First-principles data

Crystal & System & Functional & Remark & Solute contribution to the specific grain boundary resistance [fΩ m²] & Resistance–area product (RA) [fΩ m²] & Average reflection probability R [%] & Landauer conductance divided by cross-sectional area [×10¹⁵ S/m²] \\
\hline
Ta at the (20-21)[1-210] symmetric tilt grain boundary in hcp Ru & substituting for Ru, 4.18 solute atoms per nm² & r2SCAN + Landauer transport & this method missed its lab check on pure metals' clean boundaries; may not be converged & 0.12 & 0.586 & 46.8 & 0.7988 \\
Sc at the Σ3 (111)[1-10] symmetric tilt grain boundary in bcc Mo & substituting for Mo, 1.45 solute atoms per nm² & r2SCAN + Landauer transport & this method missed its lab check on pure metals' clean boundaries; may not be converged & -0.003 & 0.784 & 48.7 & 0.6213 \\
interstitially F-doped Σ5 (310)[001] symmetric tilt GB in CsCl-type RuAl & with 1.18 solute atoms per square nanometre & LAK + Landauer transport & the same calculation in r2SCAN missed its lab check on pure metals' clean boundaries; may not be converged & 0.050 & 2.62 & 77.3 & 0.2950 \\
manganese impurity at a Σ13 (431)/[$\bar{1}$11] symmetric tilt grain boundary in face-centered cubic copper & dopant on Cu site, 3.07 dopant atoms/nm² & LDA + Landauer transport & the same calculation in r2SCAN missed its lab check on pure metals' clean boundaries; the functionals differ widely on the added resistance; what a magnetic solute adds depends strongly on the functional; may not be converged & 0.097 & 0.234 & 21.4 & 0.9115 \\